Simulation summary

At the PBE+D3(BJ) level, an ultrathin sheet of zirconium ditelluride (bilayer, 0° twist, Te atop Te) shows an a-axis lattice constant of 3.885 Å, an average nearest-neighbor distance of 2.893 Å, a thickness t measured between outermost atomic centres of 11.04 Å and an interlayer separation d (center to center) of 7.380 Å.

At the PBE+D3(BJ) level, an ultrathin sheet of gallium(II) sulfide (parallel-stacked bilayer, S on top of Ga) shows an a-axis lattice constant of 3.606 Å, an average nearest-neighbor distance of 2.356 Å, a thickness t measured between outermost atomic centres of 12.39 Å and an interlayer separation d (center to center) of 7.727 Å.

According to PBE, Ge1 Si1 Ti1 [F222, #22] has an a-axis lattice constant of 4.935 Å, a b of 8.471 Å, a unit-cell parameter c of 8.699 Å, a crystallographic density Dx of 5.428 g/cm³, an average nearest-neighbor distance of 2.596 Å and an average distance between Ti and its 10 nearest neighbours of 2.742 Å.

At the LDA level, Br1 Cl1 K2 [R-3m, #166] shows an a-axis lattice constant of 4.402 Å, a unit-cell parameter c of 21.62 Å, a crystallographic density Dx of 2.657 g/cm³, an average nearest-neighbor distance of 3.090 Å and an average distance between Br and its 6 nearest neighbours of 3.169 Å.